Simulation summary

formula & symmetry & theory & incompressibility [GPa] \\
\hline
PdMnO$_{4}$ & P2/c & r2SCAN+U & 222 \\
Pd$_{3}$TeO$_{6}$ & C2/m & r2SCAN & 139 \\